First-principles data

At the GW (G0W0 from HSE06) level, Cu2HgSiTe3S in Cm shows a quasiparticle residue at the top of the valence band of 0.76 and a quasi-particle pole strength at the conduction band bottom of 0.79.
According to GW (G0W0 from r2SCAN), Al11O15N in P1, #1 has a quasiparticle residue at the top of the valence band of 0.82 and a quasi-particle pole strength at the conduction band bottom of 0.86.
According to GW (G0W0 from HSE06), ordered In0.125Ga0.875Sb in F-43m, #216 has a quasiparticle residue at the top of the valence band of 0.78, a quasi-particle pole strength at the conduction band bottom of 0.78 and a calculated band gap including spin-orbit coupling of 0.49 eV.
At the GW (G0W0 from HSE06) level, ordered Cd0.75Zn0.25O in P-43m, #215 shows a quasiparticle residue at the top of the valence band of 0.75 and a quasi-particle pole strength at the conduction band bottom of 0.82.
According to GW (G0W0 from HSE06), Cu2CdSnTe3S in Cm, #8 has a quasiparticle residue at the top of the valence band of 0.75 and a quasi-particle pole strength at the conduction band bottom of 0.78.
According to GW (G0W0 from r2SCAN), kesterite Ag2ZnGeSe4 has a quasiparticle residue at the top of the valence band of 0.75 and a quasi-particle pole strength at the conduction band bottom of 0.78.